Hf$_2$Zr$_2$O [P4/mmm, #123]; DFT-HSE06; D(E) averaged from about 0.2 eV below to about 0.2 eV above E$_F$ 0.532 states/eV per atom
Ca3Zn [P-6m2]; r²SCAN+D3(BJ); D(E) averaged from about 0.2 eV below to about 0.2 eV above E$_F$ 1.056 states/eV per atom
VP [Cmcm, #63]; TM; D(E) averaged from about 0.2 eV below to about 0.2 eV above E$_F$ 0.618 states/eV per atom; average Fermi velocity 2.943 10⁵ m/s
W$_3$N [P6$_3$22, #182]; rev-vdW-DF2; D(E) averaged from about 0.2 eV below to about 0.2 eV above E$_F$ 0.542 states/eV per atom
BaLa$_2$Zn$_2$ [Cmmm, #65], on the lattice of BaCa2Zn2; DFT-HSE06; D(E) averaged from about 0.2 eV below to about 0.2 eV above E$_F$ 1.330 states/eV per atom
Hf$_2$CrIn [P4/mmm, #123], +0.8% uniaxial strain along [100]; rev-vdW-DF2; D(E) averaged from about 0.2 eV below to about 0.2 eV above E$_F$ 0.729 states/eV per atom; average Fermi velocity 3.153 10⁵ m/s; E$_{strained}$ − E$_{unstrained}$ 0.450 meV/atom; tension-positive uniaxial stress 0.971 GPa
ordered In$_{0.5}$Al$_{0.5}$ [Pmmn, #59]; DFT (LDA); D(E) averaged from about 0.2 eV below to about 0.2 eV above E$_F$ 0.415 states/eV per atom; average Fermi velocity 11.03 10⁵ m/s
LaScCu2Ga2 [P-3m1], at 3 GPa; DFT (LDA); D(E) averaged from about 0.2 eV below to about 0.2 eV above E$_F$ 0.701 states/eV per atom
VWPt6 [P-6m2]; HISS+SOC; D(E) averaged from about 0.2 eV below to about 0.2 eV above E$_F$ 0.271 states/eV per atom
MgV$_4$InN$_2$ [P$\bar{6}$m2, #187]; r²SCAN+SOC; D(E) averaged from about 0.2 eV below to about 0.2 eV above E$_F$ 0.717 states/eV per atom
Ca$_2$CoO$_3$ [Immm, #71]; DFT (LDA); D(E) averaged from about 0.2 eV below to about 0.2 eV above E$_F$ 0.590 states/eV per atom; spin polarization near E$_F$ -73.52 %; maximum spin magnetic moment on a single atom 1.157 μ_B
Zr$_2$NbMoC$_3$ [R3m, #160]; r²SCAN+D3(BJ)+SOC; D(E) averaged from about 0.2 eV below to about 0.2 eV above E$_F$ 0.456 states/eV per atom